{"formula": "(001)-oriented monoclinic Ti5Se surface", "sg": "#12", "xc": "r²SCAN", "vacuum work function [eV]": 3.62}
{"formula": "(012)-oriented orthorhombic AuSrBaSi3 surface", "sg": "#69", "xc": "r²SCAN", "vacuum work function [eV]": 3.17}
{"formula": "(111)-oriented spinel Ti2LiO4 surface", "sg": "#227", "xc": "r²SCAN", "vacuum work function [eV]": 2.95}
{"formula": "beta-WB", "sg": "Cmcm", "case": "(150) surface", "xc": "r²SCAN", "vacuum work function [eV]": 4.71}